WSiGe (space group P3_212, trigonal), -1.5% uniaxial strain along [0001] by MACE-MPA-0 (machine-learned potential) (remark: without LO-TO splitting) => highest phonon wavenumber at q = 0 (without LO–TO splitting) 352 cm^-1